1. tetragonal (P42/nmc) HfO2 with V on 12.5% of the cation sites and N on 6.25% of the anion sites, stress-free, one quasi-random Hf28V4O60N4 cell: r2SCAN+rVV10 (remark: not checked against measurements; the tetragonal cell is distorted, and is tetragonal only on average) shortest edge length of the pseudo-cubic unit cell 5.023 angstrom, middle pseudocubic lattice parameter 5.027 angstrom, pseudocubic long-axis length 5.234 angstrom
2. hexafluorobutadiene adsorbed on bare NiAl(110), coverage 1.08 × 10¹⁴ cm⁻², molecular state: vdW-DF2 (remark: the same calculation in r2SCAN+rVV10 missed its lab check; at best metastable, as a reacted form is lower in r2SCAN+rVV10) adsorption energy E_ads (negative = exothermic) -0.39 eV
3. aluminium nitride (AlN), nitrogen on the aluminum site, charge +1, spin 1/2, about Cs symmetry, nucleus: Al with 4 N at 1.86 to 2.11 Å, 3.12 Å from the atom with the most spin: DFT-HSE06 (remark: the isotropic part lacks core polarization) principal ²⁷Al hyperfine coupling of smallest magnitude 20.5 MHz, intermediate-magnitude principal value of the ²⁷Al hyperfine tensor 20.9 MHz, principal ²⁷Al hyperfine coupling of largest magnitude 30.2 MHz
4. gaseous Si(OEt)2, name: diethoxosilicon: ωB97M-V without VV10//ωB97X-D3(BJ) (remark: not checked against measurements) electronic contribution to the mean static polarizability 13.2 Å^3
5. amorphous NiSi, melt-quenched: DFT-PBEsol (remark: a learned potential made the glass) representative Ni-to-nearest-Ni distance 2.50 angstrom, typical d(Ni–nearest Si) 2.27 angstrom, representative Si-to-nearest-Si distance 2.53 angstrom
6. F_i in a-Ga-Zn-O (Ga:Zn = 2:1), fluoride bridging three Zn atoms when the charge is -1, Zn–F bonds 1.97 Å, 2.03 Å and 2.48 Å long, EF at the conduction band bottom, F chemical potential taken from ½F2: DD-PBE0 (remark: a learned potential made the glass; not checked against measurements; one site in one model) E_form, charge state -1 -4.28 eV
7. CH2CHCCH* on Mo(111): optB88-vdW//rev-vdW-DF2 (remark: the same calculation in rev-vdW-DF2 missed its lab check) E_ads (negative if bound) -3.80 eV, formation energy referenced to gas-phase CH4 and H2 2.99 eV
8. gaseous Ru(allyl)Cl(CO)3⁻, doublet, rearranged, anion of: (allyl)tricarbonylchlororuthenium: ωB97X-D3(BJ) minimum Ru-C distance 1.865 angstrom, d(Ru–Cl) 2.445 angstrom
9. clean C54 TiSi2(001) surface, surface Ti atom (bonded to 8 Si, and to Cl of the adsorbate; level with the adsorbate-free surface's top heavy atom; one of 2 alike) beside intact adsorbed SiCl4, surface coverage 0.64 nm⁻²: r2SCAN on r2SCAN+rVV10 geometries (remark: the thin slab distorts; the surface is metastable, as it has a lower form; at best metastable, as a reacted form is lower) ground-state q_Bader(Ti) 1.23 e, Q_Bader of Ti (final state, incl. core-hole charge) 0.83 e
10. bare Cu(111) surface, reaction Ru(EtCp)2 → C14H17Ru* + H* (by C-H scission; Ru(EtCp)2 = bis(ethylcyclopentadienyl)ruthenium) at a full inhibitor layer of hexanethiol (bound by HexSH → C6H13S* + ½ H2; 6.1 per nm²), less one molecule per cell,, surface cell area 1.48 nm²: r2SCAN+rVV10 (remark: an unconfirmed saddle; the inhibitors move aside, over an unknown barrier) q_Bader of the reacting Cu atom at the transition state 0.20 e, q_Bader of the reacting C atom at the transition state -0.18 e, q_Bader of the reacting H atom at the transition state -0.14 e
11. beta-trisilicon tetranitride, oxygen replacing nitrogen, most stable configuration of each charge state: DFT-HSE06 (remark: not checked against measurements) formation energy change ΔE_form at the VBM for defect charge +1 and a -1.5% hydrostatic change in cell volume -28 meV, formation energy change ΔE_form at the VBM for defect charge +1 and a +1.5% hydrostatic change in cell volume 26 meV, strain-induced shift in formation energy under -2% in-plane biaxial strain on (001), q = +1, EF = E_VBM -76 meV, strain-induced shift in formation energy under +2% in-plane biaxial strain on (001), q = +1, EF = E_VBM 45 meV, E_form(ε = -1%) − E_form(ε = 0), uniaxial σ ∥ [100], q = +1, EF = EV, lowest-energy orientation -8 meV, E_form(ε = +1%) − E_form(ε = 0), uniaxial σ ∥ [100], q = +1, EF = EV, lowest-energy orientation 9 meV
12. H3O⁺-assisted cleavage of the Si–O bond by H3PO4 in water for the Si(OH)2F-OSiH3 cluster model of SiO2, 3 additional explicit water molecules, 1 M preassociated etchant, associative pathway: ωB97M-V/C-PCM//B3LYP-D4 (remark: this method missed its lab check; in ωB97M-V/SMD it lies below a neighboring minimum, so is no barrier from that side) G_rel of the 2nd TS (2 H transfers, T = 25 °C, zero at isolated reactants) 64.4 kJ/mol, ΔG(separated reactants → Si-O cleavage TS3) at 25 °C 61.6 kJ/mol
13. wet-etch step in which HBr in water breaks the In-P bond of the InP cluster model In(OH)2(H2O)-PH2, reactants plus 3 explicit H2O, preformed etchant complex conc. 1 M, incoming group attaches to the metal first: ωB97M-V/SMD//B3LYP-D4 (remark: this method missed its lab check; a lower path may exist; the metal has fewer neighbors than in many solids, so may react far more easily than its film; the metal may hold too few waters; ωB97M-V's barriers on metals are below measured ones) electronic part (gas phase) of the Gibbs activation barrier at 25 °C 199.7 kJ/mol, implicit-solvent correction to the activation free energy at 25 °C -67.4 kJ/mol, zero-point correction to the Gibbs free energy barrier at 25 °C -10.6 kJ/mol, thermal enthalpy contribution to the Gibbs free energy of activation at 25 °C 1.4 kJ/mol, entropic component of the activation free energy (−TΔS, 25 °C) -2.5 kJ/mol
14. 2H-tungsten(IV) selenide, iodine replacing selenium: r2SCAN+rVV10 with HSE06 band edges (remark: such peaks were too low in GaN; this method missed its lab check on levels) emission peak energy for radiative hole capture in charge state 0 1.16 eV
15. O/TiN(111) (1 ML in bulk-continuation N sites, 1/3 of the O present as OH), F atom (in HF, which has no bond to the surface; bonded to H; donating an H bond to O) of reacted hexafluorobutadiene (split into C4HF5 (with H from the slab, with no bond to the surface) and HF (with H from the slab, with no bond to the surface)), surface coverage 1.08 nm⁻²: r2SCAN+rVV10 (remark: an idealized termination; other products may be lower) internuclear distance of the fluorine-hydrogen bond 0.94 angstrom, r(H···O) as hydrogen-bond donor 1.67 angstrom, z − z(top heavy atom of the adsorbate-free surface) 2.4 angstrom
16. dissociative electron attachment to gas-phase CF2ICF2I giving CF2ICF2⁻ (a weakly bound complex of fragments) + I, parent molecule: tetrafluoro-1,2-diiodoethane: B2GP-PLYP-D3(BJ)//ωB97X-D3(BJ) (remark: not checked against measurements) thermochemical onset at 0 K -0.96 eV